First-principles data

electron-attachment-induced ligand dissociation of gaseous Ni(CO)₃(py) into Ni(CO)₃⁻ and py, py: pyridine | r²SCAN-D4//ωB97X-D3(BJ) (remark: not checked against measurements; the double hybrid and the other functionals disagree) | thermochemical threshold energy at 0 K: -0.52 eV
electron-induced loss of a singly charged fluorine cation from gas-phase NbF₄ leaving neutral NbF₃ and 2 free electrons | ωB97M-V//ωB97X-D3(BJ) (remark: not checked against measurements; a ground state's spin is unsure) | thermochemical threshold energy at 0 K: 23.12 eV